NbOI$_2$-structured monolayer TiOCl$_2$ (relaxed from a polar start) was studied in r2SCAN+rVV10 (remark: this method missed its lab check; another form is lower than the polar one), where its ferroelectric displacement of the metal cations along the M–O chain axis equals 0.190 Å.